Computed values

Within dielectric-dependent PBE0, a-Al0.9La0.1O1.5/GaN (remark: a learned potential made the glass) is found to have a calculated band gap of the dielectric of 7.06 eV.
Within r²SCAN+rVV10 with HSE06 band edges, L10 MnPt(001) on an orthorhombic Bi2TeO5(100) substrate (remark: this method failed a lab check: a barrier's change between two metals on one substrate) is found to have a ΦBn of 1.76 eV and a ΦBp of 1.33 eV.
Within r²SCAN+rVV10 with HSE06 band edges, fcc Pt(100) on a monoclinic NdS2(010) substrate, lattice match 3 (remark: this method failed a lab check: a barrier's change between two metals on one substrate; 4f levels left out) is found to have a ΦBn of 0.0754 eV and a ΦBp of 0.941 eV.
Within r²SCAN+rVV10, fcc Pt(111) deposited on C15 PrMg2(111), lattice match 3 is found to have an interfacial work of separation of 4.18 J m⁻², a shortest interfacial contact distance of 2.58 Å and a ΔΦ (film relative to the substrate) of 2.53 eV.
Within HSE06+SOC, GaAs/Al0.625Ga0.375As0.8125P0.1875 on GaAs(001) is found to have a conduction band offset Ec(second layer) − Ec(first layer) of 0.194 eV, a valence band offset Ev(first layer) − Ev(second layer) of 0.424 eV, a calculated bandgap of the first layer of 1.30 eV and a calculated bandgap of the second layer of 1.92 eV.
δ-NbN(100) on a β-ThCl4(001) substrate was studied in r²SCAN+rVV10 with HSE06 band edges (remark: this method failed a lab check: a barrier's change between two metals on one substrate), where its ΦBn equals 0.531 eV and its ΦBp equals 4.55 eV.
Within DFT (r2SCAN), L12 HfAl3 is found to have a V/N of 16.8 Å3/atom.
Within DFT (r2SCAN), Ba2MgAsP [Cmc2_1, no. 36] is found to have a MCIA on 4H-SiC(0001) (mismatch ≤ 2%) of 156 Å² and an epitaxial strain on 4H-SiC(0001) at the optimal simple lattice match of 24.8 %.
Within r²SCAN+rVV10, monoclinic CuAl(11-2) deposited on rhombohedral KYS2(10-14) is found to have a shortest interfacial contact distance of 2.28 Å and an interface dipole barrier of 1.36 eV.
Fm-3m Al(111) on P212121 BaSiO3(001), fit 2 was studied in r²SCAN+rVV10 with HSE06 band edges (remark: this method failed a lab check: a barrier's change between two metals on one substrate), where its ΦBn equals 1.53 eV and its ΦBp equals 4.93 eV.
Within r²SCAN+rVV10, tetragonal LaCuOSe(102) deposited on cubic BaSnO3(110) is found to have an interfacial work of separation of 1.18 J m⁻², a shortest interfacial contact distance of 2.37 Å and an interface dipole barrier of -0.395 eV.
amorphous Al0.9Zn0.1O1.45 on GaN was studied in r²SCAN with hybrid band edges (remark: a learned potential made the glass; this method failed a lab check: barrier for electrons), where its conduction band offset Ec(insulator) − Ec(semiconductor) equals 2.26 eV.